Sc2WC2 [C2/c] / DFT-r2SCAN / energy of formation: -0.57 eV/atom
Co2PdTe6 [P-31m] / r2SCAN+rVV10 / energy of formation: -0.24 eV/atom
Ca3Bi2O [Pbam] / r2SCAN+rVV10 / energy of formation: -1.61 eV/atom
NbZr4C4 [I4/m, No. 87] / DFT-r2SCAN / energy of formation: -0.85 eV/atom
Al24CdCa15O52 [R3m, No. 160] / DFT-r2SCAN / energy of formation: -3.24 eV/atom
PdMnAs [P-62m, No. 189] / DFT-r2SCAN / energy of formation: -0.43 eV/atom
ZrCuSiAs-type ZnLaAsO / DFT-HSE06 / energy of formation: -2.01 eV/atom
Ni3CoFe [Cmcm, No. 63] / DFT-r2SCAN / energy of formation: -0.08 eV/atom
Ba2SrTeO6 [R-3] / r2SCAN+rVV10 / energy of formation: -2.64 eV/atom
Pb5Te4Se [R-3m, No. 166] / vdW-DF-cx / energy of formation: -0.40 eV/atom
InY3O6 [Ibca, No. 73] / r2SCAN+rVV10 / energy of formation: -3.38 eV/atom
VHfSi [P4/nmm, No. 129] / DFT-r2SCAN / energy of formation: -0.79 eV/atom